## Ni3Si (trinickel silicide) (space group Pm-3m), V_Si
RPBE results
remark: the same calculation in r2SCAN missed its lab check on diffusion in compounds; uses lower magnetic states in which it wasn't relaxed
migration barrier: 1.98 eV
activation energy of diffusion, formation plus migration (stoichiometric crystal at 300 °C): 3.92 eV